First-principles data

CuMgBeAlS₄ [I-4] was studied in HSE06, where its theoretical lowest direct bandgap equals 3.50 eV. Within HSE06+D3, CuHg2AlSe4 [I-4] is found to have a theoretical energy band gap of 1.0 eV. Within r²SCAN+rVV10, a (102)-oriented surface of TlInCl₂ [P4mm] is found to have an E_surf of 0.3 J/m². Within r²SCAN+rVV10, V₂Mo₂O₁₁ [P1] is found to have an atomic volume of 13 Å^3/atom. Within HSE06, RbSr₃Cu₁₁AuO₁₆ [Cm] is found to have a ΔEf of -1.1 eV atom⁻¹. Within r2SCAN, Sc₃SbS₃ [I4₁32] is found to have a net spin moment of 0.0 Bohr magnetons per atom. Within r2SCAN, CaAuGa [Pnma] is found to have a ΔEf of -0.8 eV atom⁻¹. Within r2SCAN, Ta₆Au₇C₄ [R3m] is found to have an atomic volume of 15 Å^3/atom. CuGaGe2P4 [I-42m] was studied in the study of doping limits (r²SCAN, against HSE06's band edges), where its p-type pinning level E_pin − E_VBM equals 0.18 eV and its n-type Fermi-level limit below EC equals -0.12 eV. Within r2SCAN, NaBa₆GdZr₂Ti₆O₂₄ [Cm] is found to have a ΔEf of -3.4 eV atom⁻¹. Sr₅Nb₂O₁₀ [P2₁] was studied in r²SCAN+rVV10, where its bulk modulus B0 equals 84 GPa. Within r2SCAN, Ca3Co2O6 [R-3c] is found to have an atomic volume of 11 Å^3/atom. CdS2O6F2 [P-3] was studied in HSE06, where its theoretical energy band gap equals 6.5 eV. Within r2SCAN, NaRh₄Si₃ [P4/mmm] is found to have an atomic volume of 15 Å^3/atom. MnCr2O8 [P-3] was studied in r²SCAN+U+rVV10, where its ΔEf equals -1.5 eV atom⁻¹. Within HSE06, Ca3CuAsSe2 [P63/mmc] is found to have a theoretical energy band gap of 1.0 eV. A (110)-oriented surface of ZrCu₂Zn [Fm-3m] was studied in r2SCAN, where its E_surf equals 1.8 J/m². Within r2SCAN, a (010)-oriented surface of Fe₄Sb₅Te₃ [P1] is found to have an E_surf of 0.7 J/m². The (10-12) surface of Y2HfN3 [P-3m1] was studied in r2SCAN, where its r2SCAN energy change on adsorption of NH₃ without dissociation equals -0.73 eV. Within r2SCAN, RbKSi4O9 [R3] is found to have an atomic volume of 17 Å^3/atom. SnGe₂S₅ [P4₁2₁2] was studied in r²SCAN+rVV10, where its weighted surface energy of the Wulff shape equals 0.28 J/m², its fraction of the Wulff shape covered by the predominant {hkl} family equals 90 %, its flatness of the Wulff polyhedron equals 1.2, its elongation of the equilibrium crystal shape equals 1, its sphericity of the Wulff shape equals 0.87 and its nanoparticle formation energy (size 5 nm) equals -0.348 eV atom⁻¹. Within LDA, Zr₂GeAsSeS [P-4m2] is found to have an atomic volume of 18 Å^3/atom. Within PBEsol, Zr₁₀Ir₃Bi₃O₂ [P-62m] is found to have a bulk modulus B0 of 150 GPa. Within r2SCAN, LiTaSiO₅ [Pnma] is found to have a net spin moment of 0.0 Bohr magnetons per atom. HfAl₄C₄ [P-3m1] (temperature: 300, bands: hse06, doping: 20) was studied in r²SCAN's bands fitted to HSE06's (with spin-orbit coupling), where its bandgap of the input band structure (HSE06 with spin-orbit coupling, negative if the bands overlap) equals 0.45 eV. Within r2SCAN, GdY₂Sc₃O₆(O₂)₃ [P1] (remark: the magnetic order is undecided) is found to have a largest atomic magnetic moment of 6.86 μ_B and a FM stabilisation energy against the most favourable competing order of -1 meV per magnetic atom. Within r²SCAN+rVV10, Ruddlesden–Popper Ba₃Sn₂O₇ is found to have a modulus of elasticity in shear of 70 GPa and a Young's modulus of 178 GPa. ScHf2Ti6N11 [P-1] was studied in r2SCAN, where its atomic volume equals 11 Å^3/atom. A (100)-oriented surface of NaSr₃LaTi₅O₁₅ [I-42m] was studied in r2SCAN, where its E_surf equals 1.1 J/m². AgScInO₃(OH) [P2₁/m] was studied in r2SCAN, where its atomic volume equals 13 Å^3/atom. Ca₂BiRu₂O₇ [Cmc2₁] was studied in r²SCAN+rVV10, where its modulus of elasticity in shear equals 53 GPa and its Young's modulus equals 145 GPa. Hf₃Ti₅V [P-62m] was studied in r2SCAN, where its theoretical energy band gap equals 0.0 eV.